Calculated properties

crystal; symmetry; case; functional; remark; E_surf [J m⁻²]
(010)-oriented PtPdCu2 surface; C2/m; slab thickness = 4.1 Å; PBE; -; 1.73
Sc3InN4; P4/mmm; (110) surface, 11.4 Å film; LDA; doubtful: it includes the strain energy of another functional's geometry; 1.43
(010)-oriented MoP4 surface; C2/c; slab thickness = 11.1 Å; PBEsol; -; 2.22
(010)-oriented Ga2InP2As surface; Imm2; slab thickness = 12.0 Å; PBEsol; -; 0.84